GaAl<sub>3</sub>P<sub>4</sub> in #215, Va<sub>Al</sub> defect / r2SCAN with HSE06 band edges (remark: further charges may be stable) / zero-phonon transition energy for electron capture by the q = 0 defect: 1.39 eV / reorganization energy for electron capture by the q = 0 defect: 0.18 eV / ⟨ħω⟩ (e⁻ capture, initial q = 0): 29 meV / S (Huang–Rhys, lower bound) for e⁻ capture at q = 0: 6.1 / classical activation energy for non-radiative electron capture by a centre of charge 0: 2.07 eV / PL peak position for radiative electron capture by the 0 charge state: 1.21 eV
Ba2BiSbO6 in R-3, Sb on Bi's site / r2SCAN with HSE06 band edges / zero-phonon transition energy for electron capture by the q = +1 defect: 1.65 eV / reorganization energy for electron capture by the q = +1 defect: 0.78 eV / ⟨ħω⟩ (e⁻ capture, initial q = +1): 59 meV / S (Huang–Rhys, lower bound) for e⁻ capture at q = +1: 13.2 / classical activation energy for non-radiative electron capture by a centre of charge +1: 0.25 eV / PL peak position for radiative electron capture by the +1 charge state: 0.87 eV
TmAgSe<sub>2</sub> in #19, F<sub>Se</sub> defect, Wyck. 4a, frac. coords. 0.23 0.58 0.73 / r2SCAN with HSE06 band edges / no-phonon line energy for hole trapping by the defect in charge state -1: 1.27 eV / reorganization energy for hole capture by the q = -1 defect: 0.58 eV / mean phonon energy E<sub>ph</sub> for capture of a hole by the -1 charge state: 16 meV / S (Huang–Rhys, lower bound) for h⁺ capture at q = -1: 35.8 / classical activation barrier to radiationless hole capture at a centre of charge -1: 0.21 eV / peak photon energy emitted if hole capture by the -1 charge state is radiative: 0.69 eV
Ta<sub>2</sub>FePtSn<sub>2</sub> in #122, Va<sub>Sn</sub> defect / r2SCAN with HSE06 band edges / no-phonon line energy for hole trapping by the defect in charge state -2: 0.76 eV / reorganization energy for hole capture by the q = -2 defect: 0.10 eV / peak photon energy emitted if hole capture by the -2 charge state is radiative: 0.66 eV / free-to-bound emission linewidth at 300 K (hole capture in charge state -2): 0.17 eV